BaLa<sub>3</sub>S<sub>4</sub> (No. 65) was studied in r²SCAN, where its density of states within about 0.4 eV of the Fermi level equals 0.453 states/eV per atom.
A Hg atom occupying an Ag lattice site in AgCu<sub>2</sub>AuSn<sub>2</sub> (No. 15) (substituted fraction x = 1/6) was studied in HSE06, where its density of states within about 0.4 eV of the Fermi level equals 0.284 states/eV per atom.
Within r²SCAN, a P atom occupying a Te lattice site in Y<sub>4</sub>C<sub>2</sub>Te (No. 11) (substituted fraction x = 1/4) is found to have a density of states within about 0.4 eV of the Fermi level of 0.464 states/eV per atom.
RhPO<sub>5</sub> (No. 15) was studied in BEEF-vdW, where its density of states within about 0.4 eV of the Fermi level equals 0.555 states/eV per atom and its largest spin moment on one atom equals 0.003 μB.
Sr<sub>3</sub>Cu<sub>2</sub>Ge<sub>3</sub> (No. 63) was studied in PBEsol (remark: doubtful: it relaxed to a cell whose proportions differ from the given one's by over 8%), where its density of states within about 0.4 eV of the Fermi level equals 0.515 states/eV per atom.
Within r²SCAN, the neutral Nb(Te) defect (next to 3 Cu and 1 Nb) in Cu6 Nb1 Te8 W1 (P4̄m2) (32 atoms per supercell) is found to have a density of states within about 0.4 eV of the Fermi level of 0.442 states/eV per atom.
PtNb2Te6 (C2/m) was studied in rVV10, where its density of states within about 0.4 eV of the Fermi level equals 0.344 states/eV per atom, its shear modulus (Hill average) equals 14.73 GPa, its Young's modulus (Hill average) equals 38.61 GPa and its Poisson's ratio (Hill average) equals 0.311.
Within r²SCAN+rVV10, a Cu atom occupying a Co lattice site in Ti<sub>2</sub>Co<sub>2</sub>NiSi<sub>4</sub> (No. 164) (12.5% Cu substitution) (remark: doubtful: the average over energy may be far from the value at the Fermi level itself, and can even change the other way) is found to have a density of states within about 0.4 eV of the Fermi level of 0.425 states/eV per atom.
An Y atom occupying a Ca lattice site in dicalcium cuprate (Ca<sub>2</sub>CuO<sub>3</sub>) (No. 71) (25% Y substitution) was studied in MS0, where its density of states within about 0.4 eV of the Fermi level equals 0.234 states/eV per atom.
A neutral Pt vacancy in ScHfPtPd (No. 216) (simulation box of 32 atoms) was studied in r²SCAN+SOC, where its density of states within about 0.4 eV of the Fermi level equals 0.776 states/eV per atom.
Within r²SCAN+rVV10, VPd<sub>14</sub>Ga (No. 123) is found to have a density of states within about 0.4 eV of the Fermi level of 1.065 states/eV per atom.
Within TM, Pt<sub>10</sub>CuAg (No. 8) is found to have a density of states within about 0.4 eV of the Fermi level of 1.373 states/eV per atom.